Computed values

1. BiSbTe3, neutral Bi-on-Sb antisite (Bi_Sb) in a sheet, 20 atoms/cell: PBE+D3(BJ) E_vac − E_CBM 4.34 eV
2. LuOs2Si2 (space group I4/mmm), (100) face, 4.1 Å thick: DFT-PBE (remark: doubtful: it includes the strain energy of another functional's geometry) γ_surf 2.34 J/m²
3. SnHfO3 (space group R-3), two-dimensional (2D) nanosheet, 1L: r2SCAN+rVV10 calculated bandgap energy 3.95 eV
4. Rb2KAsCl5F (space group I4mm): DFT (r2SCAN) volume per atom 29.3 Å^3/atom
5. Co2NiSi6 (space group P-3m1), (10-10) face, 6.6 Å thick: DFT-PBE γ_surf 1.81 J/m²
6. hexagonal close-packed aluminum, (0001) face, 11.7 Å thick: DFT-PBE vacuum work function 4.13 eV [expt.: Al (α-Al, fcc, Fm-3m): work function 4.28 eV]
7. quartz (silicon dioxide) (space group P3_221), (0001) face, 5.5 Å thick: DFT (LDA) calculated bandgap energy 3.59 eV [expt.: bulk SiO2 (quartz, P3121): band gap 9.0 eV (approximate)]
8. Li3AuS2 (space group Ibam), (010) surface, 5.6 Å film: DFT-PBEsol ionization energy 4.31 eV